thermal ALD of Rh on Rh(111) from Rh(acac)(CO)2, then B2H6, doses: 10 Pa for 2 s then 100 Pa for 10 s, with 5 s purges, acac: acetylacetonate / a mean-field microkinetic model on RPBE//rev-vdW-DF2 (worse than guessing on published processes) (remark: this model missed its lab check; the model has no sink for the precursor's carbon, so any that stays limits growth; saturation is unsure, as dense layers rebuild the surface; no growth of Rh, with solid B favoured; that may be false, as this functional puts deposition too far uphill; not yet steady) / net growth per cycle of rhodium at a deposition temperature of 100 °C 0.00 atoms/nm²